Relaxed structures from a DFT study of C2H4 adsorbed on bare MgO(100)

They can include metastable forms and reference structures, such as a clean host or a free molecule. Learned potentials proposed many of the starting structures, and made any amorphous part.

A slab (C2H4Mg48O48), relaxed in r2SCAN+rVV10 with the first 32 atoms held:
102
Lattice="11.8655 0 0 0 11.8655 0 0 0 25" pbc="T T F"
O 1.464 1.476 5
O 4.431 1.476 5
O 7.397 1.476 5
O 10.364 1.476 5
Mg 2.948 2.96 5.04
Mg 5.915 2.96 5.04
Mg 8.881 2.96 5.04
Mg 11.847 2.96 5.04
O 1.464 4.442 5
O 4.431 4.442 5
O 7.397 4.442 5
O 10.364 4.442 5
Mg 2.948 5.926 5.04
Mg 5.915 5.926 5.04
Mg 8.881 5.926 5.04
Mg 11.847 5.926 5.04
O 1.464 7.408 5
O 4.431 7.408 5
O 7.397 7.408 5
O 10.364 7.408 5
Mg 2.948 8.892 5.04
Mg 5.915 8.892 5.04
Mg 8.881 8.892 5.04
Mg 11.847 8.892 5.04
O 1.464 10.375 5
O 4.431 10.375 5
O 7.397 10.375 5
O 10.364 10.375 5
Mg 2.948 11.859 5.04
Mg 5.915 11.859 5.04
Mg 8.881 11.859 5.04
Mg 11.847 11.859 5.04
Mg 1.464 1.476 7.119
Mg 4.431 1.476 7.119
Mg 7.397 1.476 7.12
Mg 10.364 1.476 7.12
O 2.948 2.958 7.12
O 5.915 2.958 7.119
O 8.88 2.959 7.121
O 11.846 2.958 7.12
Mg 1.468 4.446 7.125
Mg 4.427 4.446 7.124
Mg 7.397 4.442 7.119
Mg 10.364 4.442 7.119
O 2.948 5.926 7.13
O 5.916 5.926 7.119
O 8.881 5.926 7.12
O 11.845 5.925 7.12
Mg 1.468 7.405 7.124
Mg 4.427 7.405 7.125
Mg 7.397 7.409 7.119
Mg 10.364 7.409 7.119
O 2.948 8.893 7.119
O 5.915 8.893 7.119
O 8.881 8.892 7.12
O 11.846 8.893 7.119
Mg 1.464 10.375 7.119
Mg 4.432 10.375 7.119
Mg 7.397 10.375 7.12
Mg 10.364 10.375 7.119
O 2.948 11.858 7.12
O 5.914 11.858 7.121
O 8.881 11.858 7.12
O 11.847 11.858 7.121
O 1.465 1.475 9.242
O 4.431 1.475 9.242
O 7.398 1.476 9.241
O 10.364 1.476 9.242
Mg 2.948 2.959 9.193
Mg 5.915 2.958 9.197
Mg 8.881 2.959 9.2
Mg 11.847 2.959 9.198
O 1.458 4.436 9.241
O 4.438 4.436 9.238
O 7.398 4.443 9.242
O 10.362 4.443 9.241
Mg 5.915 5.926 9.193
Mg 8.881 5.926 9.199
Mg 11.846 5.925 9.193
O 1.458 7.416 9.238
O 4.438 7.415 9.241
O 7.399 7.409 9.241
O 10.363 7.409 9.242
Mg 2.948 8.892 9.193
Mg 5.915 8.892 9.198
Mg 8.881 8.892 9.2
Mg 11.846 8.893 9.197
O 1.465 10.376 9.242
O 4.431 10.376 9.242
O 7.398 10.375 9.241
O 10.364 10.375 9.241
Mg 2.948 11.858 9.199
Mg 5.914 11.858 9.2
Mg 8.881 11.858 9.2
Mg 11.847 11.858 9.2
Mg 2.948 5.926 9.264
H 2.812 4.394 12.102
C 3.296 5.364 12.099
H 4.379 5.367 12.102
H 1.508 6.487 12.099
C 2.591 6.49 12.099
H 3.075 7.46 12.102

A slab (C2H4Mg48O48), relaxed in r2SCAN+rVV10 with the first 32 atoms held:
102
Lattice="11.8655 0 0 0 11.8655 0 0 0 25" pbc="T T F"
O 1.464 1.476 5
O 4.431 1.476 5
O 7.397 1.476 5
O 10.364 1.476 5
Mg 2.948 2.96 5.04
Mg 5.915 2.96 5.04
Mg 8.881 2.96 5.04
Mg 11.847 2.96 5.04
O 1.464 4.442 5
O 4.431 4.442 5
O 7.397 4.442 5
O 10.364 4.442 5
Mg 2.948 5.926 5.04
Mg 5.915 5.926 5.04
Mg 8.881 5.926 5.04
Mg 11.847 5.926 5.04
O 1.464 7.408 5
O 4.431 7.408 5
O 7.397 7.408 5
O 10.364 7.408 5
Mg 2.948 8.892 5.04
Mg 5.915 8.892 5.04
Mg 8.881 8.892 5.04
Mg 11.847 8.892 5.04
O 1.464 10.375 5
O 4.431 10.375 5
O 7.397 10.375 5
O 10.364 10.375 5
Mg 2.948 11.859 5.04
Mg 5.915 11.859 5.04
Mg 8.881 11.859 5.04
Mg 11.847 11.859 5.04
Mg 1.461 1.472 7.125
Mg 4.431 1.477 7.119
Mg 7.398 1.476 7.119
Mg 10.368 1.472 7.124
O 2.949 2.96 7.119
O 5.915 2.959 7.121
O 8.88 2.96 7.119
O 11.847 2.961 7.12
Mg 1.465 4.442 7.119
Mg 4.431 4.442 7.12
Mg 7.397 4.443 7.12
Mg 10.364 4.442 7.119
O 2.948 5.925 7.121
O 5.914 5.926 7.12
O 8.881 5.926 7.121
O 11.847 5.926 7.121
Mg 1.465 7.409 7.119
Mg 4.431 7.409 7.119
Mg 7.397 7.409 7.12
Mg 10.364 7.409 7.119
O 2.949 8.891 7.119
O 5.914 8.892 7.12
O 8.88 8.891 7.119
O 11.847 8.89 7.12
Mg 1.461 10.379 7.124
Mg 4.431 10.375 7.119
Mg 7.398 10.375 7.119
Mg 10.367 10.379 7.125
O 2.949 11.858 7.119
O 5.914 11.858 7.12
O 8.879 11.858 7.119
O 11.847 11.858 7.13
O 1.472 1.482 9.24
O 4.433 1.476 9.241
O 7.397 1.476 9.242
O 10.357 1.483 9.238
Mg 2.949 2.959 9.197
Mg 5.914 2.959 9.2
Mg 8.88 2.96 9.196
Mg 11.847 2.96 9.194
O 1.464 4.443 9.242
O 4.431 4.443 9.241
O 7.397 4.443 9.241
O 10.364 4.444 9.242
Mg 2.948 5.925 9.2
Mg 5.914 5.926 9.2
Mg 8.881 5.926 9.2
Mg 11.847 5.926 9.2
O 1.465 7.408 9.242
O 4.431 7.409 9.241
O 7.397 7.409 9.241
O 10.364 7.408 9.242
Mg 2.949 8.891 9.196
Mg 5.914 8.892 9.2
Mg 8.88 8.892 9.197
Mg 11.847 8.892 9.194
O 1.472 10.368 9.238
O 4.432 10.375 9.242
O 7.396 10.375 9.241
O 10.357 10.369 9.24
Mg 2.949 11.859 9.193
Mg 5.914 11.858 9.199
Mg 8.88 11.858 9.193
Mg 11.847 11.858 9.264
C 11.629 0.618 12.108
H 10.572 0.855 12.105
H 0.451 1.456 12.107
H 11.38 10.392 12.106
H 1.259 10.993 12.105
C 0.202 11.23 12.108

A slab (C2H4Mg48O48), relaxed in r2SCAN+rVV10 with the first 32 atoms held:
102
Lattice="11.8655 0 0 0 11.8655 0 0 0 25" pbc="T T F"
O 1.464 1.476 5
O 4.431 1.476 5
O 7.397 1.476 5
O 10.364 1.476 5
Mg 2.948 2.96 5.04
Mg 5.915 2.96 5.04
Mg 8.881 2.96 5.04
Mg 11.847 2.96 5.04
O 1.464 4.442 5
O 4.431 4.442 5
O 7.397 4.442 5
O 10.364 4.442 5
Mg 2.948 5.926 5.04
Mg 5.915 5.926 5.04
Mg 8.881 5.926 5.04
Mg 11.847 5.926 5.04
O 1.464 7.408 5
O 4.431 7.408 5
O 7.397 7.408 5
O 10.364 7.408 5
Mg 2.948 8.892 5.04
Mg 5.915 8.892 5.04
Mg 8.881 8.892 5.04
Mg 11.847 8.892 5.04
O 1.464 10.375 5
O 4.431 10.375 5
O 7.397 10.375 5
O 10.364 10.375 5
Mg 2.948 11.859 5.04
Mg 5.915 11.859 5.04
Mg 8.881 11.859 5.04
Mg 11.847 11.859 5.04
Mg 1.461 1.472 7.125
Mg 4.431 1.477 7.119
Mg 7.398 1.476 7.119
Mg 10.368 1.472 7.124
O 2.949 2.96 7.12
O 5.915 2.959 7.121
O 8.88 2.96 7.119
O 11.847 2.961 7.12
Mg 1.465 4.442 7.119
Mg 4.431 4.442 7.12
Mg 7.397 4.443 7.12
Mg 10.364 4.442 7.119
O 2.948 5.925 7.121
O 5.914 5.926 7.121
O 8.881 5.926 7.121
O 11.847 5.926 7.121
Mg 1.465 7.409 7.119
Mg 4.431 7.409 7.119
Mg 7.397 7.409 7.12
Mg 10.363 7.409 7.119
O 2.949 8.891 7.119
O 5.914 8.892 7.12
O 8.88 8.891 7.119
O 11.847 8.89 7.12
Mg 1.461 10.379 7.124
Mg 4.431 10.375 7.119
Mg 7.398 10.375 7.119
Mg 10.367 10.379 7.125
O 2.949 11.858 7.12
O 5.914 11.858 7.12
O 8.879 11.858 7.119
O 11.847 11.858 7.131
O 1.472 1.482 9.241
O 4.433 1.476 9.241
O 7.397 1.476 9.242
O 10.357 1.483 9.238
Mg 2.949 2.959 9.197
Mg 5.914 2.959 9.2
Mg 8.88 2.96 9.197
Mg 11.847 2.96 9.194
O 1.464 4.443 9.242
O 4.431 4.443 9.242
O 7.397 4.443 9.241
O 10.364 4.444 9.242
Mg 2.948 5.925 9.2
Mg 5.914 5.926 9.2
Mg 8.881 5.926 9.2
Mg 11.847 5.926 9.2
O 1.464 7.408 9.242
O 4.431 7.409 9.241
O 7.397 7.409 9.241
O 10.364 7.408 9.242
Mg 2.949 8.891 9.196
Mg 5.914 8.892 9.2
Mg 8.88 8.892 9.197
Mg 11.847 8.892 9.194
O 1.472 10.368 9.238
O 4.432 10.375 9.242
O 7.396 10.375 9.241
O 10.357 10.369 9.24
Mg 2.949 11.859 9.193
Mg 5.914 11.858 9.199
Mg 8.88 11.858 9.193
Mg 11.847 11.858 9.264
C 11.607 0.611 12.108
H 10.544 0.819 12.105
H 0.407 1.467 12.109
H 11.415 10.379 12.105
H 1.277 11.027 12.107
C 0.214 11.235 12.108

A slab (C2H4Mg48O48), relaxed in r2SCAN+rVV10 with the first 32 atoms held:
102
Lattice="11.8655 0 0 0 11.8655 0 0 0 25" pbc="T T F"
O 1.464 1.476 5
O 4.431 1.476 5
O 7.397 1.476 5
O 10.364 1.476 5
Mg 2.948 2.96 5.04
Mg 5.915 2.96 5.04
Mg 8.881 2.96 5.04
Mg 11.847 2.96 5.04
O 1.464 4.442 5
O 4.431 4.442 5
O 7.397 4.442 5
O 10.364 4.442 5
Mg 2.948 5.926 5.04
Mg 5.915 5.926 5.04
Mg 8.881 5.926 5.04
Mg 11.847 5.926 5.04
O 1.464 7.408 5
O 4.431 7.408 5
O 7.397 7.408 5
O 10.364 7.408 5
Mg 2.948 8.892 5.04
Mg 5.915 8.892 5.04
Mg 8.881 8.892 5.04
Mg 11.847 8.892 5.04
O 1.464 10.375 5
O 4.431 10.375 5
O 7.397 10.375 5
O 10.364 10.375 5
Mg 2.948 11.859 5.04
Mg 5.915 11.859 5.04
Mg 8.881 11.859 5.04
Mg 11.847 11.859 5.04
Mg 1.461 1.472 7.124
Mg 4.431 1.476 7.119
Mg 7.398 1.476 7.119
Mg 10.367 1.472 7.125
O 2.949 2.96 7.119
O 5.914 2.959 7.12
O 8.88 2.96 7.119
O 11.847 2.961 7.12
Mg 1.465 4.442 7.119
Mg 4.431 4.443 7.119
Mg 7.397 4.442 7.12
Mg 10.364 4.442 7.119
O 2.948 5.926 7.121
O 5.914 5.926 7.12
O 8.881 5.926 7.121
O 11.847 5.926 7.121
Mg 1.465 7.409 7.119
Mg 4.431 7.409 7.119
Mg 7.397 7.409 7.12
Mg 10.364 7.409 7.119
O 2.949 8.891 7.119
O 5.915 8.892 7.12
O 8.88 8.891 7.119
O 11.847 8.89 7.12
Mg 1.461 10.379 7.125
Mg 4.431 10.375 7.118
Mg 7.398 10.375 7.119
Mg 10.368 10.379 7.124
O 2.949 11.858 7.119
O 5.914 11.858 7.12
O 8.879 11.858 7.119
O 11.847 11.858 7.131
O 1.472 1.483 9.239
O 4.432 1.476 9.242
O 7.396 1.476 9.241
O 10.356 1.482 9.24
Mg 2.949 2.96 9.196
Mg 5.914 2.959 9.2
Mg 8.88 2.96 9.197
Mg 11.847 2.96 9.194
O 1.465 4.443 9.242
O 4.431 4.443 9.241
O 7.397 4.443 9.241
O 10.364 4.443 9.242
Mg 2.948 5.926 9.2
Mg 5.914 5.926 9.2
Mg 8.881 5.926 9.2
Mg 11.847 5.926 9.2
O 1.464 7.408 9.242
O 4.431 7.409 9.241
O 7.397 7.409 9.241
O 10.364 7.408 9.242
Mg 2.949 8.892 9.196
Mg 5.914 8.892 9.2
Mg 8.88 8.891 9.196
Mg 11.847 8.891 9.194
O 1.472 10.369 9.24
O 4.433 10.375 9.241
O 7.397 10.375 9.242
O 10.357 10.368 9.239
Mg 2.949 11.858 9.194
Mg 5.914 11.858 9.199
Mg 8.88 11.859 9.194
Mg 11.847 11.858 9.264
C 0.094 0.645 12.117
H 1.099 1.051 12.111
H 11.144 1.359 12.113
H 0.683 10.488 12.111
H 10.729 10.796 12.112
C 11.733 11.202 12.116
